{"compound": "Re", "space_group": "P63/mmc", "system": "in tension along [2-1-10], other stresses relaxed", "method": "r²SCAN", "remark": "in r2SCAN the structure is unstable, or nearly so, even before it's strained; the structure may change to another form before the highest stress", "transverse strain perpendicular to the loading direction and to [0001] at 15.6% tensile strain [%]": -6.4, "transverse strain perpendicular to the loading direction and to [0001] at 16.2% tensile strain [%]": -6.7, "transverse strain perpendicular to the loading direction and to [0001] at 17.5% tensile strain [%]": -7.5}
{"compound": "first-order saddle point for WOCl4 + HN(CH3)2 -> WO(N(CH3)2)Cl3 + HCl in the gas phase (protolysis step)", "system": "singlet pathway", "method": "ωB97X-D3(BJ)", "magnitude of the imaginary wavenumber [cm⁻¹]": 654, "net charge of the first reactant fragment from Hirshfeld population analysis [e]": -0.12}
{"compound": "Al4Sb3As", "space_group": "P-43m", "system": "As-site Ge, chemically ordered alloy", "method": "r²SCAN+rVV10 with HSE06 band edges + a hydrogenic model with r²SCAN's band mass", "remark": "spin-orbit coupling matters here, and is left out; this method missed its lab check", "(-/0) CTL above the VBM [eV]": 0.06, "(-/0) CTL below the CBM [eV]": 1.36}
{"compound": "fluorinated monoclinic HfO2(-111) surface at a F coverage of 18.3 nm⁻²", "system": "reaction Hf* + 4 F* + 4 CH3SH(g) → Hf vacancy + Hf(SCH3)4(g) + 4 HF(g) at a top Hf atom (originally bonded to 6 F; already out on the surface, 6.3 Å from its lattice site), 1.31 nm² supercell with the surface rebuilt", "method": "r²SCAN+rVV10", "remark": "this method missed its lab check on which materials etch; the surface has many rebuilt forms, and lower ones may exist; the surface is metastable, as it has a lower form", "overall reaction energy per removed atom [eV]": 6.21}
{"compound": "β-Si3N4(10-10) with 4.5 NH2 and 4.5 NH per nm², after adsorbing 3.0 HF per nm²", "system": "1.32 nm² cell", "method": "RPBE//r²SCAN+rVV10", "vacuum-level shift ΔE_vac from the unmodified surface, with the slab-interior potential as reference [eV]": 0.08}
{"compound": "alpha-Al2O3", "space_group": "R-3c", "system": "complex of O-site C and Al-site Si, charge +1, spin 1, about C1 symmetry, nucleus: Al with 5 O at 1.83 to 2.03 Å and 1 C at 2.14 Å, 2.14 Å from the atom with the most spin", "method": "PBEsol on HSE06 geometries", "remark": "the isotropic part lacks core polarization", "isotropic ²⁷Al HFCC [MHz]": 19.1, "axial part b of the aluminum-27 hyperfine interaction (A∥ = A_iso + 2b) [MHz]": 3.91}
{"compound": "bare β-Ga2O3(010)", "system": "surface O atom (bonded to H and 2 Ga; level with the adsorbate-free surface's top heavy atom) beside the adsorbed product of the step NH3 → NH2* + H* (NH3 dissociates at a bond to H), coverage 0.73 per nm²", "method": "HSE06 ΔSCF on r²SCAN+rVV10 geometries", "remark": "its lab check passed, but had no case like this; the surface is metastable, as it has a lower form; the product may have lower forms", "O 1s BE (vs. E_vac of the adsorbate-free surface, one-point calibration to experiment) [eV]": 538.59, "O 1s core-level shift with respect to the substrate line [eV]": 2.30}
{"compound": "polar orthorhombic (Pca21) Hf0.25Zr0.75O2 with Mg on 6.25% of the cation sites and compensating vacancies on 3.12% of the O sites", "system": "stress-free, one quasi-random Zr23Hf7Mg2O62 cell, lowest unconstrained path found for polarization reversal in 32 formula units", "method": "HSE06 on r²SCAN+rVV10 geometries", "remark": "not checked against measurements", "activation barrier for ferroelectric switching [meV per formula unit]": 20.0}
{"compound": "In–Sb bond cleavage in InCl2(H2O)-SbH2 (a cluster model of InSb) by HF in aqueous solution", "system": "microsolvated by 3 additional H2O, etchant at 1 M, associative route (new group binds the metal first), not the lowest identified", "method": "r²SCAN-D4/SMD//B3LYP-D4", "remark": "this method missed its lab check; the vibrations don't confirm a saddle; the metal has fewer neighbors than in many solids, so may react far more easily than its film; the metal may hold too few waters; ωB97M-V's barriers on metals are below measured ones", "activation free energy at 25 °C (largest rise from the reactants or any earlier minimum) [kJ/mol]": 96.1}
{"compound": "ferroelectric orthorhombic ZrO2", "system": "Zr-site Zn", "method": "DD-RSH-CAM", "(0/2+) CTL above the VBM [eV]": 1.80, "(0/2+) CTL below the CBM [eV]": 4.68, "(2-/0) CTL above the VBM [eV]": 2.10, "(2-/0) CTL below the CBM [eV]": 4.37}
{"compound": "P21/c HfO2 with 9.38% of the cations replaced by Sc and 9.38% by V", "system": "zero pressure, one Hf26Sc3V3O64 SQS", "method": "LDA", "remark": "not checked against measurements", "mean electronic dielectric constant": 5.51}
{"compound": "hydrogen interstitial (H_i) in a-In-Al-Zn-O with In:Al:Zn = 3:1:2", "system": "avg. over sites", "method": "HISS", "remark": "a learned potential made the glass; not checked against measurements; leaves out levels buried in the valence band, so may be too shallow; some of its traps are shallow in r2SCAN, and may ionise in a larger cell", "occupied Kohn–Sham defect level relative to the CBM, q = -1, hydroxyl beside two trapped electrons [eV]": -1.16}